{"formula": "ordered ZnSe0.8S0.2", "sg": "I-4, no. 82", "xc": "r2SCAN", "volume [Å³/atom]": 22.0}
{"formula": "ZnGaON", "sg": "Pmc2_1, no. 26", "xc": "r2SCAN", "volume [Å³/atom]": 11.6}
{"formula": "AgCdAsO4", "sg": "Pnma, no. 62", "xc": "r2SCAN", "volume [Å³/atom]": 14.2}
{"formula": "Pd2Pt8Zn", "sg": "C2/m, no. 12", "xc": "r2SCAN", "volume [Å³/atom]": 15.0}